According to HSE06, a neutral O vacancy (site 4 of 8) in HfTi2VO8 [#6] (24-atom cell) (remark: doubtful) has a theoretical largest Eg near the Fermi energy of 1.415 eV. According to PBE, Al substituting for Cd in CdZnS2 [P-4m2] (1 in 8) has a theoretical largest Eg near the Fermi energy of 1.395 eV and a theoretical gap between the highest occupied and lowest unoccupied levels of 0.000 eV. According to PBEsol0, a neutral Al vacancy (site 2 of 3) in GaAl6BP8 [#111] (32-atom cell) (remark: doubtful: the moment doesn't fit the electron count, so bands are partly filled on this k-mesh) has a theoretical largest Eg near the Fermi energy of 1.050 eV, a theoretical gap between the highest occupied and lowest unoccupied levels of 0.000 eV, a total spin magnetic moment of the cell of 0.750 μB and a maximum local spin moment of 0.077 μB. At the PBE+D3 level, ordered Ge0.5Si2.5N4 [#6] shows a theoretical largest Eg near the Fermi energy of 4.084 eV and a theoretical gap between the highest occupied and lowest unoccupied levels of 4.084 eV.